Q: What does AM05 give for PdNi (space group C2/m, no. 12)?
A: The near-Fermi-level density of states (DOS, window half-width ≈ 0.2 eV) is 1.650 states/eV per atom, the mean Fermi velocity ⟨vF⟩ is 2.234 10⁵ m/s, the spin polarization near the Fermi level is -79.13 % and the largest atomic spin magnetic moment is 0.811 Bohr magnetons.